Simulation summary

HSE gives the palladium nickel antimonide PdNiSb (F-43m, #216) a calculated Eg of 0.00 eV.
GGA-PBEsol predicts that c-Zr3N4 (I-43d, #220) ((001) biaxial strain, ε = -1%) has a frequency of the lowest Γ-point optical mode (negative values denote imaginary frequencies) of 145.8 1/cm.
GGA-PBEsol gives Sc2TiN3 (I4/mmm) a DOS near EF (about ±0.2 eV) of 0.215 states/eV per atom, a VRH shear modulus G of 184.7 GPa, an E_Hill of 439.9 GPa, a c11 of 477.6 GPa, a c12 of 124.1 GPa and a c13 of 107.5 GPa.
r²SCAN predicts that the Mo-Ni-Ga compound MoNi2Ga (P4/mmm, #123) has a ΔHf of -0.17 eV per atom.
HSE06+D3(BJ) gives PoCl (C2/m, #12) a calculated lowest direct bandgap of 1.035 eV and a directional harmonic mean hole mass ⟨1/mh*⟩⁻¹ of 0.777 m_0.
MACE-MPA-0 (machine-learned potential) gives Sr6AlFeO2 (Fm-3m) (-1% uniaxial strain along [111]) (remark: without LO-TO splitting) a highest Γ-point phonon frequency of 257 1/cm.
LDA predicts that CdZn3TeSSe2 (Amm2, #38) (remark: doubtful: it includes the strain energy of another functional's geometry) has a ΔHf of -0.52 eV per atom.
PET-OMat-S+D3(BJ) (machine-learned potential) predicts that the magnesium tin oxide Mg2SnO4 (C2/m, #12) has an atomic volume of 12.8 A^3/atom.
r2SCAN+SOC gives the magnesium hafnium boride MgHf2B6 (P6/mmm, #191) an atomic volume of 9.8 A^3/atom.
HSE predicts that InGa3P2As2 (P3m1, #156) (under 1 GPa) has a calculated Eg of 1.39 eV.
PET-OMAD-S (machine-learned potential) gives rock-salt InSe (Fm-3m, #225) ((001) biaxial strain, ε = +0.75%) (remark: without LO-TO splitting) a highest Γ-point phonon frequency of 109 1/cm. When unstrained InSe (γ (3R), R3m) is measured, the highest zone-centre phonon is 225 cm⁻¹ (single crystal, A1 nonpolar mode, Raman scattering).
GGA-PBEsol predicts that ordered Hg0.25Zn0.75S (P3m1, #156) has an atomic volume of 20.6 A^3/atom.